DFT results

[BEEF-vdW] GeTe2, (001) slab, ~12 Å thick: conduction band minimum below the vacuum level = 4.98 eV
[GGA-PBEsol] Na4UO5 [I4/m], neutral Na interstitial, 40-atom cell: M_tot per cell = 1 μ_B, largest on-site spin moment = 0.211 μ_B
[HSE06 hybrid DFT] LaAu4AgGa2 [R-3m], (11-20) surface, 4.4 Å film: computed E_g = 0.00 eV
[mBEEF] C4HfNb5 (100) [C2/m], 19.9 Å thick film: computed E_g = 0.00 eV
[GGA-PBEsol] F6KLiRh (11-20) [P312], 10.5 Å thick film: surface energy per unit area = 0.81 J/m2
[GGA-PBEsol] S3SeSnW [Imm2]: mean atomic volume = 22.8 Å³/atom
[HSE06 hybrid DFT] B20 AlPt [P2_13]: N(E) within ~0.4 eV of E_F = 0.184 states/eV per atom
[r2SCAN meta-GGA] AlAuTi (11-20) [P6_3/mmc], 4.4 Å thick film: surface energy per unit area = 1.59 J/m2
[GGA-PBEsol] Y2Ir5P2 [P4/mmm], neutral P interstitial, 36-atom cell: N(E) within ~0.4 eV of E_F = 0.298 states/eV per atom
[HSE12] BSe [R-3m], two-dimensional (2D) nanosheet, 2 monolayers: conduction band minimum below the vacuum level = 2.44 eV
[GGA-PBEsol] LuPdSn [P31m], neutral Sn vacancy, supercell of 27 atoms: N(E) within ~0.4 eV of E_F = 0.429 states/eV per atom
[r²SCAN+D3(BJ)] Ge3Sc [Cmcm]: N(E) within ~0.4 eV of E_F = 0.323 states/eV per atom
[SevenNet-0 (machine-learned potential)] ClHOSr (11-20) [P6_3mc], 6.2 Å thick film: surface energy per unit area = 0.41 J/m2
[HISS] Nb5Si6Ti5 [Amm2], substitutional Mn on the Nb site (next to 6 Nb, 5 Si and 4 Ti), 1-in-10 replacement: N(E) within ~0.4 eV of E_F = 0.476 states/eV per atom, degree of spin polarisation around E_F = -3.62 %, M_tot per cell = 3.767 μ_B, largest on-site spin moment = 4.265 μ_B
[r2SCAN meta-GGA] AlLa2O6Sc [P2_1/c], substitutional Hg on the Al site, 1-in-4 replacement: unit-cell parameter a = 5.594 Å, b-axis lattice constant = 5.635 Å, unit cell dimension c = 9.761 Å, average nearest-neighbor distance at the 6-coordinate dopant site = 2.183 Å, per-atom volume change ΔV/V_0 = 4.774 %
[PBEsol+DMFT] BaF6V2 (10-11) [P-31m], 14.3 Å thick film (remark: not the ground state): maximum dynamically screened moment of a d shell in the paramagnetic state = 2.970 μ_B, maximum equal-time d-shell moment = 3.004 μ_B